| crystal | space group | system | method | remark | result |
|---|---|---|---|---|---|
| CsKIn2O2 (cesium potassium indium oxide) | Cm, #8 | - | r²SCAN+D3(BJ) | - | E_form -1.26 eV per atom |
| CaLaIn4 intermetallic | Imm2, #44 | -1% uniaxial strain along [100] | HSE06 hybrid DFT | - | density of states within about 0.2 eV of the Fermi energy 0.432 states/eV per atom; E_strain 0.599 meV atom⁻¹; uniaxial stress (tension positive) -0.663 GPa |
| AgGaSe2O8 | C2/m, #12 | - | DFT-LDA | - | computed electronic band gap 1.17 eV |
| TiTeH2 | R-3m, #166 | on the lattice of HfTeH2 | r²SCAN+rVV10 | - | density of states within about 0.2 eV of the Fermi energy 0.170 states/eV per atom |
| RbMgAsCl6 | P312 | - | DFT (PBEsol) | without LO-TO splitting | highest phonon wavenumber at q = 0 (without LO–TO splitting) 317 cm^-1 |
| chalcopyrite copper gallium telluride | - | +3% uniaxial strain along [100] | DFT (PBEsol) | without LO-TO splitting | highest phonon wavenumber at q = 0 (without LO–TO splitting) 203 cm^-1 |
| Hf2ZrMoSi2 (hafnium zirconium molybdenum silicide) | Fmm2, #42 | - | PET-OMAD-S (machine-learned potential) | - | bulk elastic modulus 145 GPa |
| Zn2SnSiSbAs3 | P1 | - | BEEF-vdW | - | cell volume per atom 26.2 A^3/atom |